{"compound": "HfVO4", "space_group": "Pmmn", "system": "at 8 gigapascals", "method": "MACE-MPA-0 (machine-learned potential)", "V/N [Å³ per atom]": 10}
{"compound": "alpha-Ti", "space_group": "P63/mmc", "system": "+2.4% biaxial strain in the (0001) plane, other dimensions held", "method": "LDA (VWN)", "N(E) within ~0.2 eV of E_F [states/eV per atom]": 1.139}
{"compound": "C", "system": "sheet, +4% uniaxial strain in its plane, at right angles to a shortest lattice vector", "method": "GFN1-xTB (tight binding)", "remark": "without LO-TO splitting", "highest Γ-point phonon frequency [cm-1]": 1453}
{"compound": "Zn3SeTe2", "space_group": "P-3m1", "method": "PET-OMAD-S (machine-learned potential)", "remark": "without LO-TO splitting", "highest Γ-point phonon frequency [cm-1]": 153}
{"compound": "Ba2TiSnO6", "space_group": "P4/mmm", "method": "TPSS", "calculated minimum direct band gap [eV]": 2.824}
{"compound": "CuZnS2", "space_group": "Pmc21", "system": "-0.75% uniaxial strain along [100]", "method": "PET-OMAD-S (machine-learned potential)", "strain energy [meV/atom]": 0.172, "uniaxial normal stress (compression negative) [GPa]": -0.404}
{"compound": "HfSnS4", "space_group": "P2/m", "method": "PBE+D3(BJ)", "ΔH_f [eV/atom]": -1.1}
{"compound": "TaWVP3", "space_group": "Cm", "method": "r2SCAN meta-GGA", "ΔH_f [eV/atom]": -0.8}
{"compound": "CdHg2Te3", "space_group": "Imm2", "method": "B3LYP", "calculated band gap [eV]": 0.8}
{"compound": "rock-salt LiCl", "space_group": "Fm-3m", "system": "+1% (001) biaxial strain", "method": "PBE+D3(BJ)", "lowest zone-centre optic mode frequency (negative when imaginary) [cm-1]": 200.0}
{"compound": "Ta2W2C3N", "space_group": "Fmm2", "method": "DFT (PBE)", "unit-cell parameter a [angstrom]": 5.735, "cell length b [angstrom]": 5.926, "c lattice constant [angstrom]": 10.27, "mass per unit volume [g/cm^3]": 14.84, "average distance from each atom to its closest neighbor [angstrom]": 2.213, "shortest N–X distance (X in the first shell) [angstrom]": 2.233}
{"compound": "Mn2FeVO6", "space_group": "P4/mmm", "method": "DFT (PBE)", "calculated band gap [eV]": 0.0}
{"compound": "ordered ReS0.5SeTe0.5", "space_group": "P3m1", "method": "PBE+D3(BJ)", "V/N [Å³ per atom]": 20}
{"compound": "ordered Mg0.25Cd0.5Zn0.25S", "space_group": "P3m1", "method": "PET-OMat-S (machine-learned potential)", "V/N [Å³ per atom]": 24}
{"compound": "Al3GaO6", "space_group": "R-3", "method": "DFT (PBE)", "energy relative to the R3 ordering [meV/atom]": 1.290}
{"compound": "Mg3ZnO4", "space_group": "R-3m", "method": "PBEsol0", "calculated minimum direct band gap [eV]": 5.870}
{"compound": "β-LiRhO2", "method": "MACE-MPA-0 (machine-learned potential)", "V/N [Å³ per atom]": 10}
{"compound": "Zr3TaFe8", "space_group": "R3m", "method": "DFT (PBE)", "ΔH_f [eV/atom]": -0.3}
{"compound": "Au2Ni3Sn2", "space_group": "Cm", "system": "-2.4% [010] uniaxial strain, lateral dimensions fixed", "method": "DFT (PBE)", "average distance from each atom to its closest neighbor [angstrom]": 2.533, "shortest Ni–X distance (X in the first shell) [angstrom]": 2.447, "d_max from Ni to its first coordination shell [angstrom]": 2.778}
{"compound": "PdBi2S6", "space_group": "C2/m", "method": "rev-vdW-DF2", "average of the 5 shortest interatomic distances from the Bi site [angstrom]": 2.906}
{"compound": "AlB2P2Sb", "space_group": "P3m1", "system": "at 2.5 gigapascals", "method": "PET-OMat-S+D3(BJ) (machine-learned potential)", "remark": "without LO-TO splitting", "highest Γ-point phonon frequency [cm-1]": 743}
{"compound": "ordered Hf0.5Ti0.5GeSi", "space_group": "F222", "system": "+1.6% (010) biaxial strain", "method": "DFT (PBEsol)", "V/N [Å³ per atom]": 16}
{"compound": "Hf3S5Se", "system": "2D slab", "method": "r2SCAN meta-GGA", "ionization potential [eV]": 6.6}
{"compound": "SbB3N2P2", "space_group": "Pm", "system": "at 20 gigapascals", "method": "DFT (PBEsol)", "mass per unit volume [g/cm^3]": 5.257, "average distance from each atom to its closest neighbor [angstrom]": 1.733, "mean radius of the first coordination shell around the boron site [angstrom]": 1.560}